We ran DFT-LDA on FeSi in Pm-3m, No. 221 and found that its near-Fermi-level density of states (DOS, window half-width ≈ 0.4 eV) is 0.495 states/eV per atom.
We ran DFT (r2SCAN) on Ag-site Li in SrPtAgGa$_{2}$ in Cmme, No. 67 (1 in 6) and found that its near-Fermi-level density of states (DOS, window half-width ≈ 0.4 eV) is 0.507 states/eV per atom.
When Ta-site Zr in A15 Ta$_{3}$Au in Pm-3n, No. 223 (1 in 24) is calculated with DFT (r2SCAN) (remark: doubtful: the average over energy may be far from the value at the Fermi level itself, and can even change the other way), the near-Fermi-level density of states (DOS, window half-width ≈ 0.4 eV) is 1.050 states/eV per atom.
We ran DFT (PBEsol) on Hf8C5N3 in R-3m and found that its near-Fermi-level density of states (DOS, window half-width ≈ 0.4 eV) is 0.205 states/eV per atom.